Computed values

We ran GGA-PBE on Ti_{Nb} in LuNbSe4 (#187) (-1% biaxial strain in the (0001) plane, 1/4 doping) (remark: doubtful: it includes the strain energy of another functional's geometry) and found that its substitution energy is -0.34 eV.
When F_{O} (next to 1 Ta) in YScTa2O8 (#3) (1 out of 16) is calculated with GGA-PBE, the substitution energy is 1.09 eV.
When Al_{In} in Pt5InP (#123) (1 out of 4) is calculated with PET-OMat-S (machine-learned potential), the substitution energy is -1.10 eV.
We ran MACE-MPA-0 (machine-learned potential) on Se_{Sb} in marcasite chromium diantimonide (1 out of 16) (remark: not the ground state; doubtful: it relaxed to a cell whose proportions differ from the given one's by over 8%) and found that its substitution energy is -0.55 eV.
When Pb_{In} in ordered In0.75Ga0.25N (#215) (1 out of 12) is calculated with optB88-vdW (remark: doubtful: it includes the strain energy of another functional's geometry), the substitution energy is 1.79 eV.
When Nb_{Mo} in MoSiC2 (#115) (1 out of 8) is calculated with GGA-PBE (remark: doubtful: it includes the strain energy of another functional's geometry), the substitution energy is -0.78 eV.
We ran GGA-PBEsol on Zn substituting for Si in Pt2Si (I4/mmm) (1 in 8) and found that its substitution energy is 1.03 eV.
When Zr substituting for In in Sc3In2N5 (C2/m) (1 in 6) is calculated with GGA-PBEsol, the substitution energy is -4.11 eV.